With vdW-DF-C09, we obtain for a neutral vacant Zr site (VZr) in ZrNi₄Ag (No. 216) (24 atoms/cell) a density of states within about 0.4 eV of the Fermi level of 1.045 states/eV per atom, a net spin moment of the cell of 0.004 μB and a largest spin moment on one atom of 0.002 μB.
Calculations on Fe substituting for Ag in L12 Pt3Ag (Pm-3m) (1 in 8) with hybrid DFT (HSE06) yield a density of states within about 0.4 eV of the Fermi level of 0.600 states/eV per atom, a spin polarisation near the Fermi level of -0.57 %, a net spin moment of the cell of 8.823 μB and a largest spin moment on one atom of 3.873 μB.